Calculated properties

Task: estimate the PBE+D3(BJ) result for PbSnO2 (P4mm).
Answer: calculated smallest direct gap 1.741 eV

Q: What does HSE06@PBE give for Pb4SSe2Te (No. 6)?
A: The calculated smallest direct gap is 0.371 eV.

Measurements on NaCl (cubic, Fm-3m) at ambient pressure find a band gap of 8.8 eV.
Task: estimate the DFT (LDA) result for rock-salt sodium chloride (No. 225) (at 1 GPa).
Answer: calculated smallest direct gap 4.935 eV

Q: What does hybrid DFT (HSE06) give for YF3 (yttrium fluoride) (No. 164)?
A: The calculated smallest direct gap is 10.10 eV.

Q: What does HSE06@PBE give for AgSrSF (No. 129) (-2.4% uniaxial strain along [001])?
A: The calculated smallest direct gap is 2.401 eV.

Task: estimate the DFT (r2SCAN) result for Ca2SrF6 (No. 139) (+3% uniaxial strain along [100], other dimensions held).
Answer: calculated smallest direct gap 7.756 eV

In experiments on unstrained SnO (P4/nmm), the smallest direct gap is 2.27 eV.
Q: What does PBE+D3(BJ) give for SnO (Pmn21) (+0.75% shear strain between [001] and [100])?
A: The calculated smallest direct gap is 1.864 eV.

Q: What does PBE+D3(BJ) give for GeSn3S7Se (No. 156)?
A: The calculated smallest direct gap is 0.740 eV.

Q: What does mBJ give for SnZn2GeO6 (No. 146)?
A: The calculated smallest direct gap is 2.913 eV.

Task: estimate the DFT (r2SCAN) result for a two-dimensional structure of Ge2Sc2S5.
Answer: calculated smallest direct gap 1.238 eV

Task: estimate the optB88-vdW result for SnCdCl4 (No. 12).
Answer: calculated smallest direct gap 3.210 eV

Q: What does DFT-PBEsol give for SnZnCdGeO6 (No. 146) (+3.6% shear strain between [0001] and [1-100])?
A: The calculated smallest direct gap is 1.597 eV.